NH3* → NH2* + H* on Mo(110) already carrying 1.1 × 10¹⁴ C6H6/cm², surface cell area 1.75 nm² / r2SCAN+rVV10//rev-vdW-DF2 (remark: the same calculation in rev-vdW-DF2 missed its lab check on clean surfaces' barriers; any barrier to entering the layer is left out) / apparent activation barrier, referenced to the gas-phase reactant -0.32 eV
the reaction CH3OH* → CH3O* + H* on Ru(0001) precovered with 1.3 (EtCp) per nm², 1.59 nm² cell / rev-vdW-DF2 (remark: this method missed its lab check on clean surfaces' barriers; any barrier to entering the layer is left out) / apparent activation barrier, referenced to the gas-phase reactant -0.11 eV
reaction Ir(acac)3* → Ir(CH3C(O)CC(CH3)O)(acac)2* + H* on Ir(111) precovered with 1.2 acac per nm², 1.61 nm² cell, acac: acetylacetonate / rev-vdW-DF2 (remark: this method missed its lab check on clean surfaces' barriers; any barrier to entering the layer is left out) / apparent activation barrier, referenced to the gas-phase reactant -1.38 eV